Calculated properties

TASK predicts that interstitially incorporated H close to where an amorphous HfO2 film meets a single layer of MoS2 (0.4 Å into monolayer MoS2 from interface 2, bonded to 1 O in charge state +1 and to 1 S in charge state -1) (remark: one site in one model; shallow levels aren't counted) has a charge state stable throughout the bandgap of single-layer MoS2 of 1 e.